First-principles data

compound; space group; case; method; electron band mass [mₑ]
I-Cu₂WS₄; I4̄2m, No. 121; two-dimensional (2D) nanosheet, 1-layer; LDA; 1.21